Simulation summary

Crystal; Symmetry; Case; Method; Remark; Defect formation enthalpy ΔHf [eV]
SnGe6Si; Amm2; neutral Ge vacancy (site 1 of 4), 32-atom cell, from the pure elements; LDA; doubtful: it includes the strain energy of another functional's geometry; 2.0